1. cubic ZnIrOsV (F-43m): DFT (r2SCAN) rigidity modulus 133 GPa, E 344 GPa